{"compound": "HfSiO4", "space_group": "I41/amd", "system": "La on Hf's site next to a vacancy of O, charge +2, spin 1/2, about C1 symmetry, nucleus: Hf with 8 O at 2.04 to 2.29 Å, 2.1 Å from the atom with the most spin", "method": "PBEsol on HSE06 geometries", "remark": "the defect's images may have set the spin's place; the isotropic part lacks core polarization", "¹⁷⁷Hf isotropic hyperfine parameter a_iso [MHz]": -12.4, "¹⁷⁷Hf anisotropic hyperfine parameter b (A∥ = a + 2b) [MHz]": -0.45}
{"compound": "monoclinic HfO₂", "system": "V_O–W_Hf, charge 0, spin 1, on the O site with 4 Hf at a mean 2.20 Å, about C1 symmetry, nucleus: Hf with 6 O at 2.02 to 2.24 Å, 3.36 Å from the atom with the most spin", "method": "r2SCAN on HSE06 geometries", "remark": "hardly checked against measurements for such a metal; the isotropic part lacks core polarization", "¹⁷⁷Hf isotropic hyperfine parameter a_iso [MHz]": -10.1, "¹⁷⁷Hf anisotropic hyperfine parameter b (A∥ = a + 2b) [MHz]": -0.51}
{"compound": "ordered Hf₀.₅Zr₀.₅O₂", "space_group": "Pc", "system": "Y_Hf–F_O, polar orthorhombic phase, Hf and Zr in alternate (001) planes, charge +1, spin 1/2, on the O site with 2 Hf and 1 Zr at a mean 2.11 Å, about C1 symmetry, nucleus: Hf with 7 O at 2.00 to 2.25 Å, 3.13 Å from the atom with the most spin", "method": "HSE", "remark": "a lower, rearranged state exists; the isotropic part lacks core polarization", "¹⁷⁷Hf isotropic hyperfine parameter a_iso [MHz]": -5.90, "¹⁷⁷Hf anisotropic hyperfine parameter b (A∥ = a + 2b) [MHz]": 0.17}